CaPb3Te2Br4 [Pm] by DFT (r2SCAN) -> effective mass of electrons 0.41 m0
SbInO3 [Pnma] by DFT-PBEsol -> effective mass of electrons 0.63 m0
BaSeI [Immm] by rVV10 -> effective mass of electrons 0.77 m0
KAlSeTe [I212121] by DFT-PBEsol -> effective mass of electrons 0.24 m0
RbAgAu2Se2 [C2/m] by DFT-PBEsol -> effective mass of electrons 0.33 m0
Sn5SSe3Te [R3m] by DFT (r2SCAN) (remark: doubtful: the gap is so narrow that the bands may be inverted) -> effective mass of electrons 0.15 m0
RbBaAs [F-43m] by MGGAC (remark: doubtful) -> effective mass of electrons 0.28 m0
MgBePb2P4 [I-4] by hybrid DFT (HSE06) -> effective mass of electrons 0.21 m0
K2BaTa2O7 [I4/mmm] by DFT (LDA) -> effective mass of electrons 0.42 m0
Bi2InTe3SeCl [Cm] by DFT-PBEsol -> effective mass of electrons 0.22 m0
InGaAlSb3 [Pmm2] by DFT (r2SCAN) -> effective mass of electrons 0.05 m0
CaAgSCl [R-3m] by TM -> effective mass of electrons 0.46 m0
ZnB2GeO6 [R-3] by DFT (r2SCAN) -> effective mass of electrons 0.60 m0
Na2HfI6 [R-3] by rVV10 (remark: doubtful) -> effective mass of electrons 1.52 m0
Mg3GeC2N6 [C2/m] by DFT (r2SCAN) -> effective mass of electrons 0.67 m0
magnesite (magnesium carbonate) by DFT-PBEsol -> effective mass of electrons 1.18 m0
NaBrCl2 [R-3m] by DFT-PBEsol -> effective mass of electrons 0.83 m0
SnSi4C5 [Imm2] by DFT (r2SCAN) -> effective mass of electrons 0.29 m0
Cs3YNb2O8 [P-3m1] by DFT (r2SCAN) -> effective mass of electrons 0.95 m0
BeCd4SSe4 [R3m] by hybrid DFT (HSE06) -> effective mass of electrons 0.14 m0
magnesium fluorosilicate (MgSiF6) [Fm-3m] by hybrid DFT (HSE06) -> effective mass of electrons 0.57 m0
strontium gallate (SrGa2O4) [P21/m] by DFT (r2SCAN) -> effective mass of electrons 0.33 m0
Rb2Zn2PAs [P-6m2] by WC -> effective mass of electrons 0.07 m0
Ba2CaCdC4O12 [Pm] by r²SCAN+D4 (remark: doubtful) -> effective mass of electrons 1.00 m0